Compound; Symmetry; System; Method; Remark; Result; observed
Na2H4Te2O7; P-1; -; HSE06; -; calculated minimum direct energy gap 5.10 eV; -
Ti3Mo3B4 (titanium molybdenum boride); #38; -; r²SCAN; -; "inverse absorption coefficient α⁻¹ at 30.4 nm from time-dependent density functional theory 7.5 nm; inverse absorption coefficient α⁻¹ at 58.4 nm from time-dependent density functional theory 7.5 nm; TDDFT reflectance at 30.4 nm 2.48 %; TDDFT reflectance at 58.4 nm 33.6 %"; -
Ho2O2(SO4); C2/c; -; BSE on r2SCAN; -; "O K-edge XLD 3.32 Mb; Bethe-Salpeter exciton binding energy Eb of the first O 1s absorption peak 1.9 eV"; -
Ba2YF7 (barium yttrium fluoride); #15; -; r²SCAN; -; bulk modulus K 82 GPa; -
WTeSe; P-3m1; -; r2SCAN+rVV10; -; "mass per unit volume 9.17 g cm⁻³; formation energy with respect to competing phases 59 meV/atom; cohesive energy of the solid 4.84 eV per atom"; -
Ta3Ni7; C2/m; -; r2SCAN+rVV10; -; "modulus of elasticity in shear 88 GPa; E-modulus 237 GPa"; -
Sc3AsTe3; #11; temperature: 300; Boltzmann equation in PET-MAD, on a structure that the potential relaxed and DFT didn't; without scattering by electrons; "lattice contribution to the thermal conductivity along b at 300 K (Boltzmann transport, ML interatomic potential) 5.18 W m-1 K-1; lattice thermal conductivity along the c axis at 300 K (BTE, MLIP) 3.28 W m-1 K-1"; -
Fe-Al compound Fe5Al6; #139; -; r²SCAN; -; formation enthalpy -0.20 eV per atom; -
orthorhombic ZnSiN2; Pna21; -; the Bethe-Salpeter equation for an X-ray absorption spectrum (on r2SCAN's bands); at one of N's 2 sites; BSE absorption cross-section at the first N K-edge peak 2.36 Mb; -
Li-Pd-Ga compound Li2PdGa; #216; -; r²SCAN; -; "mass per unit volume 5.71 g cm⁻³; formation energy with respect to competing phases -22 meV/atom; cohesive energy of the solid 3.06 eV per atom; D(EF) 0.34 per eV per atom"; -
Ag2InAlSe4; I-4; temperature: 600, bands: hse06, carriers: holes, doping: 19; AMSET without the carriers' screening of phonons (r2SCAN's bands fitted to HSE06's, with spin-orbit coupling); -; "hole mobility at 600 K (AMSET) 8 cm²/Vs; AMSET hole mobility along the second-best axis at 600 K 7 cm²/Vs; ratio of POP to total scattering rate for holes in the pristine crystal at T = 600 K 88 %; hole POP scattering rate at 600 K (undoped crystal) 185.6 per ps; hole mobility at p = 10¹⁹ cm⁻³ and 600 K (AMSET) 6 cm²/Vs; AMSET electrical conductivity at 600 K for a hole concentration of 10¹⁹ cm⁻³ 10 S/cm"; -
Co7Al3; C2/m; -; r²SCAN; -; "root mean square Fermi velocity 5.06 10⁵ m/s; plasma frequency for light polarized along a 5.22 eV; plasma frequency ωp along b 5.92 eV; ħω_p,c 5.12 eV"; -
merenskyite (PdTe2); -; (0001) slab; r²SCAN; -; workfunction 4.83 eV; -
Co2Ge3 (cobalt germanide); #15; -; r²SCAN; -; "modulus of elasticity in shear 66 GPa; E-modulus 169 GPa"; -
Sr-Zn-Al compound Sr3ZnAl4; #59; (110) slab; r²SCAN; -; surface formation energy 0.69 J m-2; -
SrV2O5 (strontium vanadium oxide); #59; gap: HSE06, wavelength: 319, thickness: 500; r2SCAN+U with independent particles and HSE06's gap; -; "polarization anisotropy of the absorption onset 0.46 eV; linear absorption coefficient at a wavelength of 319 nm 17.39 per μm; theoretical maximum solar cell efficiency for a film 500 nm thick 1.9 %; independent-particle electronic dielectric constant 3.91; Vd 24.2"; -
Mn-Fe-In compound Mn2Fe3In3; #71; (114) slab; r²SCAN; -; workfunction 4.39 eV; -
ordered TbGe0.5Si0.5; #38; -; GGA-PBEsol; 4f moments left out; net magnetic moment μ 0.00 μB/atom; -
Ba2HfS4 (barium hafnium sulfide); #139; (001) slab; r²SCAN; -; ionization potential 4.67 eV; -
gamma-Mg2GeO4; -; -; HSE06; -; net magnetic moment μ 0.00 μB/atom; -
Y4CN; #12; spin-orbit: if heavy; phonons alone in r2SCAN, at 300 K; -; "phonon-limited electrical resistivity at 300 K 42.44 uOhm cm; r2SCAN electron mean free path at 300 K, including any spin-orbit correction 5.7 nm"; -
BiCu3Se4; I-42m; -; r2SCAN+rVV10; -; formation enthalpy -0.21 eV per atom; -
Zr2BN; #63; -; r²SCAN; -; "modulus of elasticity in shear 130 GPa; E-modulus 322 GPa"; -
TeSe2; #5; -; rev-vdW-DF2; -; formation enthalpy -0.02 eV per atom; -
YSc4Se6 (yttrium scandium selenide); #63; -; r²SCAN; -; formation enthalpy -1.95 eV per atom; -
CdInPS; #160; -; r²SCAN; -; "mass per unit volume 4.71 g cm⁻³; formation energy with respect to competing phases 12 meV/atom; cohesive energy of the solid 3.03 eV per atom"; -
AgIn3; R-3m; -; r²SCAN; -; net magnetic moment μ 0.00 μB/atom; -
monazite-type SrCrO4; -; -; r²SCAN; -; formation enthalpy -2.56 eV per atom; formation enthalpy = -1435 kJ/mol (monoclinic)
hexagonal BN; -; -; r2SCAN+rVV10; -; maximum directional lattice thermal conductivity at 300 K from the Boltzmann transport equation with r2SCAN 295.76 W m-1 K-1; -
As2OS2; #2; -; r2SCAN+D4; -; mean atomic volume 20.3 A^3/atom; -
BeCdSn2P4 (beryllium cadmium tin phosphide); #82; (114) slab; r2SCAN+rVV10; may be polar; surface formation energy 0.97 J m-2; -
hcp Pd; #194; -; r²SCAN; -; "mass per unit volume 11.75 g cm⁻³; formation energy with respect to competing phases 33 meV/atom; cohesive energy of the solid 4.07 eV per atom; D(EF) 1.37 per eV per atom"; "Pd (Fm-3m): density = 12.023 g/cm³ (296 K, annealed); Pd (fcc, Fm-3m): cohesive energy = 378.2 kJ/mol (heat of sublimation)"